DFT results

| Formula | Symmetry | Theory | Result |
|---|---|---|---|
| SrAgAsO4 | Imma | r2SCAN | electron effective mass me* along the c direction 0.40 m₀; conduction-band effective mass along a 0.70 m₀; b-axis electron effective mass 0.75 m₀ |
| orthorhombic K2Ni3Se4 | Fmmm, orthorhombic | r2SCAN | conduction-band effective mass along a 0.66 m₀; electron effective mass me* along the c direction 0.90 m₀; b-axis electron effective mass 1.7 m₀ |
| KHClF | Ima2 | r2SCAN | conduction-band effective mass along a 0.50 m₀; b-axis electron effective mass 0.50 m₀; electron effective mass me* along the c direction 0.51 m₀ |
| triclinic C30H12F6N2O2S4 | P-1, triclinic | r2SCAN+rVV10 | effective mass of electrons at an angle of 5° to the crystallographic a axis 2.8 m₀; effective electron mass at 12° to the b* axis 22 m₀ |